Calculated properties

Calculations on CdZnO2 (space group P-4m2) with DFT (r2SCAN) yield a closest Zn–O contact distance of 1.98 Å and a closest Cd–O contact distance of 2.19 Å. Calculations on holes in Ge5Te4S (space group Imm2) with r2SCAN + spin-orbit coupling (remark: The undoped crystal's own electrons and holes change the coefficient by 10 μV/K or more up to 10¹⁹ per cm³ at 600 K and up to 10¹⁹ at 900 K, and the second set's often at heavier doping and lower temperature too. Those values hang on the gap, and on giving electrons and holes the same relaxation time. r2SCAN usually makes a gap too narrow. HSE06 gives these bands a gap of 0.47 eV) yield a Seebeck coefficient S at T = 900 K and doping concentration 1e+18 cm⁻³ of 113 μV/K, a Seebeck coefficient S at T = 900 K and doping concentration 1e+19 cm⁻³ of 187 μV/K, a Seebeck coefficient S at T = 900 K and doping concentration 1e+20 cm⁻³ of 222 μV/K and a Seebeck coefficient S at T = 900 K and doping concentration 1e+21 cm⁻³ of 104 μV/K.